Calculated properties

Within rev-vdW-DF2, a neutral Hf vacancy (site 1 of 3) in Hf3S4Te2 (space group P3m1) (36-atom cell, from the pure elements) (remark: doubtful: it includes the strain energy of another functional's geometry) is found to have a ΔEf of 4.67 eV.

FeSi-type PtAl was studied in DFT-PBEsol, where its density of states N(E) averaged over approximately EF ± 0.2 eV equals 0.216 states/eV per atom.

Within DFT (r2SCAN), the Cl6 Cs1 I1(11-20) surface (space group R-3m) (15.0 Å thick film) is found to have a valence band maximum below the vacuum level of 7.48 eV.

Within PET-OMAD-S (machine-learned potential), the Rh1 Ru1 Sn1 Zn1(1 1 0) surface (space group F-43m) (6.5 Å thick film) is found to have a surface formation energy of 1.64 J m-2.

The (110) surface of Sr2OTe (space group Cmcm) (16.2 Å film) was studied in MS-B86bl (remark: doubtful: it includes the strain energy of another functional's geometry), where its surface formation energy equals 0.57 J m-2.

Within hybrid DFT (HSE06), Ag3 Ba4 Cu1 Sb4 Sr4 (space group P-43m) (remark: doubtful: it includes the strain energy of another functional's geometry) is found to have an alloy formation enthalpy from the F-43m parent compounds BaSrAgSb and BaSrCuSb of 0.415 meV/atom.

Within hybrid DFT (HSE06), the Rh1 Sr2 Zn1(11-20) surface (space group R3m) (8.6 Å thick film) (remark: doubtful: it includes the strain energy of another functional's geometry) is found to have a surface formation energy of 0.61 J m-2.

Within r²SCAN+rVV10, a vanadium substitutional on Y in O6 Sc1 Y3 (space group R-3) (sublattice concentration 1/12) is found to have a total spin magnetic moment of the cell of 2 μB and a largest local magnetic moment (spin contribution) of 1.665 μB.